Simulation summary

[r2SCAN] orthorhombic BiMg2O2(PO4) (space group Cmcm, No. 63): P–O nearest-neighbor distance = 1.52 Å, Mg–O nearest-neighbor distance = 1.95 Å, Bi–O nearest-neighbor distance = 2.21 Å
[r2SCAN+rVV10] rhombohedral Ba2RhGe (space group R3m, No. 160): Rh–Ge nearest-neighbor distance = 2.52 Å, Ba–Ge nearest-neighbor distance = 3.32 Å, Ba–Rh nearest-neighbor distance = 3.32 Å
[r2SCAN+rVV10] tetragonal LaPS4 (space group I41/acd, No. 142): P–S nearest-neighbor distance = 2.04 Å, La–S nearest-neighbor distance = 2.94 Å
[r2SCAN] Al4GeO8 (space group C2/m): Al–O nearest-neighbor distance = 1.74 Å, Ge–O nearest-neighbor distance = 1.84 Å
[r2SCAN] triclinic MgMo3S4 (space group P-1, No. 2): Mo–S nearest-neighbor distance = 2.40 Å, Mg–S nearest-neighbor distance = 2.44 Å
[r2SCAN] LaYO3 (space group Ibca): Y–O nearest-neighbor distance = 2.25 Å, La–O nearest-neighbor distance = 2.37 Å
[r2SCAN+U] pyrochlore Mn2In2O7: Mn–O nearest-neighbor distance = 1.89 Å, In–O nearest-neighbor distance = 2.11 Å
[r2SCAN+U] cubic Y2V2O7 (space group Fd-3m, No. 227): V–O nearest-neighbor distance = 1.94 Å, Y–O nearest-neighbor distance = 2.17 Å
[r2SCAN] Ag8In (space group I4/mmm): closest Ag–Ag contact distance = 2.89 Å, Ag–In nearest-neighbor distance = 2.94 Å
[r2SCAN+rVV10] hexagonal Rb3Ti3P7S25 (space group P63, No. 173): P–S nearest-neighbor distance = 1.95 Å, Ti–S nearest-neighbor distance = 2.39 Å, Rb–S nearest-neighbor distance = 3.40 Å
[r2SCAN+rVV10] tetragonal Zr2GeAsTe2 (space group P-4m2, No. 115): Ge–As nearest-neighbor distance = 2.67 Å, Zr–Ge nearest-neighbor distance = 2.82 Å, Zr–Te nearest-neighbor distance = 2.99 Å
[r2SCAN+U+rVV10] monoclinic MoSCl3 (space group C2/c, No. 15): closest S–S contact distance = 2.01 Å, Mo–Cl nearest-neighbor distance = 2.35 Å
[r2SCAN+rVV10] Tb2S2IBr (space group Pmm2): Tb–S nearest-neighbor distance = 2.72 Å, Tb–Br nearest-neighbor distance = 2.83 Å, Tb–I nearest-neighbor distance = 3.03 Å
[r2SCAN+U] monoclinic CaLaBiFeO6 (space group Pc, No. 7): Fe–O nearest-neighbor distance = 2.01 Å, Bi–O nearest-neighbor distance = 2.20 Å, Ca–O nearest-neighbor distance = 2.36 Å, La–O nearest-neighbor distance = 2.39 Å
[r2SCAN] hexagonal Zr3Al3C5 (space group P63/mmc, No. 194): Al–C nearest-neighbor distance = 1.93 Å, Zr–C nearest-neighbor distance = 2.30 Å
[r2SCAN] hexagonal AgCuAl2O4 (space group P-6m2, No. 187): Cu–O nearest-neighbor distance = 1.86 Å, Al–O nearest-neighbor distance = 1.91 Å, Ag–O nearest-neighbor distance = 2.11 Å
[r2SCAN] rhombohedral CaVO3 (space group R-3c, No. 167): V–O nearest-neighbor distance = 1.91 Å, Ca–O nearest-neighbor distance = 2.36 Å
[r2SCAN+rVV10] CuI (space group P-3m1): Cu–I nearest-neighbor distance = 2.58 Å
[r2SCAN] triclinic Bi4O7 (space group P-1, No. 2): Bi–O nearest-neighbor distance = 2.06 Å
[r2SCAN+rVV10] α-Bi2O2(SeO3) (space group Aem2, No. 39): Se–O nearest-neighbor distance = 1.70 Å, Bi–O nearest-neighbor distance = 2.06 Å
[r2SCAN+rVV10] alpha-germanium(II) selenide (space group Pnma, No. 62): Ge–Se nearest-neighbor distance = 2.56 Å
[r2SCAN+rVV10] monoclinic GaAl2Te3 (space group C2/m, No. 12): closest Ga–Ga contact distance = 2.43 Å, closest Al–Al contact distance = 2.54 Å, Al–Te nearest-neighbor distance = 2.66 Å
[r2SCAN] orthorhombic yttrium oxide fluoride (YOF) (space group Pnma, No. 62): Y–O nearest-neighbor distance = 2.27 Å, Y–F nearest-neighbor distance = 2.37 Å
[r2SCAN] MgHf2Pt2 (space group P4/mbm): Hf–Pt nearest-neighbor distance = 2.73 Å, Mg–Pt nearest-neighbor distance = 2.96 Å